Simulation summary

## (100)-oriented tetragonal Co1 Ni2 Si6 surface [I4/mmm, tetragonal], t_film = 5.7 Å
DFT-PBE results
specific surface energy: 1.5 J/m^2

## TiPdSi2 [P21/m], (010) surface, 7.1 Å film
DFT-PBEsol results
remark: doubtful: it includes the strain energy of another functional's geometry
specific surface energy: 1.6 J/m^2

## (010)-oriented monoclinic ordered In₀.₇₅Al₀.₂₅As surface [Cm, monoclinic], t_film = 6.3 Å
revTPSS results
remark: doubtful: it includes the strain energy of another functional's geometry
specific surface energy: 0.5 J/m^2

## Li [Fm-3m], (001) surface, 17.2 Å film
PET-OMat-S (machine-learned potential) results
specific surface energy: 0.4 J/m^2

## (010)-oriented orthorhombic lanthanum tantalate surface, t_film = 15.0 Å
DFT-PBE results
specific surface energy: 0.7 J/m^2

## (101)-oriented tetragonal Ge2 Rh2 Sr1 surface [I4/mmm, tetragonal], t_film = 3.9 Å
DFT-r2SCAN results
remark: doubtful: it includes the strain energy of another functional's geometry
specific surface energy: 1.3 J/m^2

## Sn [Imma], (100) surface, 8.6 Å film
DFT-PBEsol results
remark: doubtful: it includes the strain energy of another functional's geometry
specific surface energy: 0.5 J/m^2
experiment: Sn (I41/amd): mean surface energy 0.673 J/m² (at melting point, in vacuum, zero creep)

## (112̄0)-oriented rhombohedral In1 O3 Sc1 surface [R3c, rhombohedral], t_film = 10.8 Å
DFT (LDA) results
remark: doubtful: it includes the strain energy of another functional's geometry
specific surface energy: 1.6 J/m^2

## (001)-oriented B1 zinc oxide surface, t_film = 6.4 Å
rigid-ion Morse (force field) results
specific surface energy: 1.0 J/m^2

## (010)-oriented monoclinic Bi3 Sb1 Se1 Te5 surface [Cm, monoclinic], t_film = 8.6 Å
DFT-PBEsol results
specific surface energy: 0.4 J/m^2

## (100)-oriented orthorhombic Al2 Mg1 surface [Cmcm, orthorhombic], t_film = 6.2 Å
DFT-r2SCAN results
remark: doubtful: it includes the strain energy of another functional's geometry
specific surface energy: 1.0 J/m^2

## BeNi [Pm-3m], (110) surface, 9.1 Å film
WC results
remark: doubtful: it includes the strain energy of another functional's geometry
specific surface energy: 2.6 J/m^2

## L10 CoPt [P4/mmm], (110) surface, 7.5 Å film
DFT-PBE results
remark: doubtful: it includes the strain energy of another functional's geometry
specific surface energy: 2.3 J/m^2

## (001)-oriented rutile hafnium oxide surface, t_film = 4.8 Å
DFT-r2SCAN results
specific surface energy: 2.5 J/m^2

## (112̄0)-oriented rhombohedral Bi1 Se1 Te1 Tl1 surface [R3m, rhombohedral], t_film = 4.4 Å
DFT-PBEsol results
specific surface energy: 0.3 J/m^2

## (010)-oriented orthorhombic C3 Hf1 Nb1 Ta1 surface [Imm2, orthorhombic], t_film = 4.5 Å
DFT-PBE results
remark: doubtful: it includes the strain energy of another functional's geometry
specific surface energy: 1.8 J/m^2